DFT results

| Formula | System | Method | Remark | Result |
|---|---|---|---|---|
| 2H-MoSe2 (P63/mmc) with Zr on 4.17% of the Mo sites (6.7×10²⁰ cm⁻³) | bulk layered crystal, periodic array of neutral dopants, at the undoped r2SCAN+rVV10 lattice, no spin-orbit coupling | r2SCAN on r2SCAN+rVV10 geometries | the same calculation in HSE06 missed its lab check; the sampled k-points may miss some valleys | hole optical mass in the jellium-doped pure host at equal carrier density 1.01 m₀; unscreened plasma frequency ħω_p (undoped host, same hole density, compensating jellium) 1.36 eV |
| InAlP₂ (space group P-4m2) with 12.5% of the In atoms replaced by Cd (1.4×10²¹ cm⁻³) | periodically doped ordered alloy, neutral impurities, r2SCAN cell parameters from before doping, excluding SOC | TASK on r2SCAN geometries | the same calculation in HSE06 missed its lab check | Drude effective mass for an equal density of holes in the rigid bands of the undoped host 0.676 m₀; unscreened Drude plasma frequency of the pure host with equivalent rigid-band hole doping 1.67 eV |
| anatase-phase TiO₂ (space group I41/amd) with 1.56% of the Ti atoms replaced by Ta (4.6×10²⁰ cm⁻³) | without spin-orbit coupling, periodic arrangement of neutral dopant atoms, undoped bulk r2SCAN cell dimensions | LAK on r2SCAN geometries | the same calculation in HSE06 missed its lab check | electron optical mass (pristine host, rigid-band model, same carrier concentration) 0.801 m₀; unscreened free-carrier plasma energy from rigid filling of the undoped host's conduction bands to the same electron concentration 0.887 eV |
| diamond (Fd-3m) with B on 3.12% of the C sites (5.5×10²¹ cm⁻³) | periodic array of neutral dopants, at the undoped r2SCAN lattice, no spin-orbit coupling | r2SCAN | the same calculation in HSE06 missed its lab check | Drude effective mass for an equal density of holes in the rigid bands of the undoped host 0.552 m₀; unscreened Drude plasma frequency of the pure host with equivalent rigid-band hole doping 3.72 eV |
| cubic SrTiO₃ (Pm-3m) doped with W on 3.7% of the Ti sites (6.2×10²⁰ cm⁻³) | without spin-orbit coupling, periodic arrangement of neutral dopant atoms, undoped bulk r2SCAN cell dimensions | r2SCAN | the same calculation in HSE06 missed its lab check | electron optical mass (pristine host, rigid-band model, same carrier concentration) 0.743 m₀; unscreened free-carrier plasma energy from rigid filling of the undoped host's conduction bands to the same electron concentration 1.52 eV |
| heavily Ta-doped α-Ga₂O₃ (R-3c), [Ta] = 6.5×10²⁰ cm⁻³ (1.56% of Ga sites) | q = 0 dopants in a periodic supercell, undoped-host r2SCAN lattice parameters, 1 site symmetry, scalar-relativistic | LAK on r2SCAN geometries | the same calculation in HSE06 missed its lab check; another form is close in energy, and other methods may prefer it | electron optical mass (pristine host, rigid-band model, same carrier concentration) 0.377 m₀; unscreened free-carrier plasma energy from rigid filling of the undoped host's conduction bands to the same electron concentration 1.54 eV |
| SiGe (F-43m) at a substitutional Be doping level of 7.3×10²⁰ cm⁻³ (Si-site dopant fraction x = 3.12%) | periodically doped ordered alloy, neutral impurities, r2SCAN cell parameters from before doping, excluding SOC | LAK on r2SCAN geometries | the same calculation in HSE06 missed its lab check | Drude effective mass for an equal density of holes in the rigid bands of the undoped host 0.363 m₀; unscreened Drude plasma frequency of the pure host with equivalent rigid-band hole doping 2.36 eV |
| cubic SrTiO₃ (Pm-3m) doped with F on 4.17% of the O sites (2.1×10²¹ cm⁻³) | without spin-orbit coupling, periodic arrangement of neutral dopant atoms, undoped bulk r2SCAN cell dimensions | LAK on r2SCAN geometries | the same calculation in HSE06 missed its lab check; forms that distort the whole host were lower | electron optical mass (pristine host, rigid-band model, same carrier concentration) 0.818 m₀; unscreened free-carrier plasma energy from rigid filling of the undoped host's conduction bands to the same electron concentration 1.88 eV |